DFT results

Compound & Symmetry & System & Method & Remark & Result & experimental value \\
\hline
TiFe3Tl2 & P4/mmm & - & DFT-r2SCAN & doubtful & net spin moment 1.12 μB/atom & - \\
Ag3In2 & P-3m1 & - & TM & - & electronic density of states near the Fermi level (within about 0.2 eV) 0.261 states/eV per atom & - \\
ICl3 & P-1 & at 0.5 GPa & HSE06+D3 & - & computed direct gap Eg,dir 2.893 eV; hole effective mass mh* harmonically averaged over directions 2.037 m0 & - \\
ZrTiN2 & C2/m & - & DFT-HSE06 & - & electronic density of states near the Fermi level (within about 0.4 eV) 0.327 states/eV per atom & - \\
ZnI2 & R-3m & - & HISS & - & computed electronic band gap 3.04 eV & ZnI2 (I41/acd): band gap = 4.75 eV \\
CuZnAs & P63mc & - & DFT-r2SCAN & - & a-axis lattice constant 4.151 Å; c 7.143 Å; mass per unit volume 6.353 g/cm³; mean nearest-neighbour (NN) spacing 2.419 Å; minimum distance from As to its nearest neighbors 2.414 Å; largest As–ligand distance in the first coordination shell 2.654 Å & - \\
Ni6CoAl & P4/mmm & - & DFT-PBEsol & - & computed electronic band gap 0.00 eV & - \\
Ti4HfSiN2 & P-6m2 & - & DFT (LDA) & - & computed electronic band gap 0.00 eV & - \\